Calculated properties

When a substitutional silver impurity at the aluminum site (Ag_Al) in alpha-aluminum(III) oxide (R-3c, No. 167) (spin magnetic moments of 0 and 1 μB in charge states +2 and +1, respectively) is calculated with DD-r2SCAN (remark: a lower electronic state was found; such values missed their lab check), the reorganization energy in charge state +2, from the optimized geometry of charge state +1 is 1.08 eV, the Huang–Rhys factor for lattice relaxation after the charge-state change +1 → +2, evaluated in charge state +2 is 15, the ħΩ (charge +2, +2/+1 configuration coordinate) is 62 meV, the reorganization energy in charge state +1, from the optimized geometry of charge state +2 is 1.22 eV, the Huang–Rhys factor for lattice relaxation after the charge-state change +2 → +1, evaluated in charge state +1 is 17 and the ħΩ (charge +1, +2/+1 configuration coordinate) is 63 meV.
We ran DD-r2SCAN on a substitutional scandium impurity at the silicon site (Sc_Si) in 3C-carborundum (F-43m, No. 216) (spin magnetic moments of 1 and 0 μB in charge states 0 and -1, respectively) (remark: such values missed their lab check) and found that its reorganization energy in charge state 0, from the optimized geometry of charge state -1 is 0.44 eV, its Huang–Rhys factor for lattice relaxation after the charge-state change -1 → 0, evaluated in charge state 0 is 8.1, its ħΩ (charge 0, 0/-1 configuration coordinate) is 48 meV, its reorganization energy in charge state -1, from the optimized geometry of charge state 0 is 0.52 eV, its Huang–Rhys factor for lattice relaxation after the charge-state change 0 → -1, evaluated in charge state -1 is 9.3 and its ħΩ (charge -1, 0/-1 configuration coordinate) is 51 meV.
We ran HSE06 on a substitutional arsenic impurity at the gallium site (As_Ga) in monoclinic gallium sesquioxide (at the Ga site with 4 O neighbors (average distance 1.84 Å), spin moment 0 μB in the +2 charge state and 1 μB in the +1 charge state) (remark: one charge is never the lowest (negative U); such values missed their lab check) and found that its reorganization energy in charge state +2, from the optimized geometry of charge state +1 is 2.15 eV, its Huang–Rhys factor for lattice relaxation after the charge-state change +1 → +2, evaluated in charge state +2 is 45, its ħΩ (charge +2, +2/+1 configuration coordinate) is 45 meV and its ħΩ (charge +1, +2/+1 configuration coordinate) is 43 meV.
When a missing oxygen atom adjacent to a substitutional fluorine impurity at the oxygen site (v_O–F_O) in α-quartz silicon(IV) oxide (μ_tot(q = +3) = 0 μB, μ_tot(q = +2) = 1 μB, q = +2 in a metastable atomic configuration) is calculated with HSE06 (remark: one charge is never the lowest (negative U); the pair isn't bound at some charges; an unsure charge correction; such values missed their lab check), the reorganization energy in charge state +3, from the optimized geometry of charge state +2 is 2.27 eV.
We ran HSE06 on a vacancy of As next to interstitial H in zinc-blende GaAs (F-43m) (net spin 0 μB at charge +2 and 1 μB at charge +1, in a metastable form at charge +1) (remark: one charge is never the lowest (negative U); such values missed their lab check) and found that its reorganization energy in charge state +2, from the optimized geometry of charge state +1 is 0.56 eV and its reorganization energy in charge state +1, from the optimized geometry of charge state +2 is 0.42 eV.
We ran DD-r2SCAN on interstitial chromium adjacent to gold on a lattice site (Cr_i–Au_Si) in elemental silicon (spin magnetic moments of 3 and 4 μB in charge states 0 and -1, respectively) (remark: such values missed their lab check) and found that its reorganization energy in charge state 0, from the optimized geometry of charge state -1 is 0.10 eV, its Huang–Rhys factor for lattice relaxation after the charge-state change -1 → 0, evaluated in charge state 0 is 5.9, its ħΩ (charge 0, 0/-1 configuration coordinate) is 16 meV, its reorganization energy in charge state -1, from the optimized geometry of charge state 0 is 0.09 eV, its Huang–Rhys factor for lattice relaxation after the charge-state change 0 → -1, evaluated in charge state -1 is 5.6 and its ħΩ (charge -1, 0/-1 configuration coordinate) is 15 meV.
We ran r2SCAN on a substitutional tantalum impurity at the hafnium site adjacent to a substitutional tin impurity at the hafnium site (Ta_Hf–Sn_Hf) in m-hafnium(IV) oxide (μ_tot(q = +1) = 0 μB, μ_tot(q = 0) = 1 μB, q = 0 in a metastable atomic configuration) (remark: one charge is never the lowest (negative U); such values missed their lab check) and found that its reorganization energy in charge state +1, from the optimized geometry of charge state 0 is 1.14 eV, its Huang–Rhys factor for lattice relaxation after the charge-state change 0 → +1, evaluated in charge state +1 is 21, its ħΩ (charge +1, +1/0 configuration coordinate) is 50 meV, its reorganization energy in charge state 0, from the optimized geometry of charge state +1 is 0.71 eV, its Huang–Rhys factor for lattice relaxation after the charge-state change +1 → 0, evaluated in charge state 0 is 14 and its ħΩ (charge 0, +1/0 configuration coordinate) is 39 meV.
We ran HSE06 on Si on Hf's site in HfZrO4 (Pc) (net spin 0 μB at charge 0 and 1 μB at charge -1, in a metastable form at charge -1) (remark: it has rearranged away from the named sites; from an extrapolated curve; such values missed their lab check) and found that its reorganization energy in charge state -1, from the optimized geometry of charge state 0 is 0.95 eV and its Huang–Rhys factor for lattice relaxation after the charge-state change 0 → -1, evaluated in charge state -1 is 22.
We ran DD-r2SCAN on a substitutional nitrogen impurity at the oxygen site adjacent to a substitutional lithium impurity at the zinc site (N_O–Li_Zn) in indium gallium zinc oxide (P2/m, No. 10) (cations ordered, O site, first shell of 2 Ga + 2 Zn with mean distance 2.03 Å, m_tot = 2 μB at q = +2 and 1 μB at q = +1, metastable (not lowest-energy) state at q = +1) (remark: one charge is never the lowest (negative U); such values missed their lab check) and found that its reorganization energy in charge state +2, from the optimized geometry of charge state +1 is 1.56 eV and its reorganization energy in charge state +1, from the optimized geometry of charge state +2 is 1.59 eV.